tetragonal germanium(IV) oxide, F_O–N_O center, charge state 0, C_2v symmetry
functional: PBEsol at r²SCAN's lattice
average N–Ge bond length over 3 bonds to the defect N: 1.819 Å
minimum F-Ge bond distance at the defect site: 1.980 Å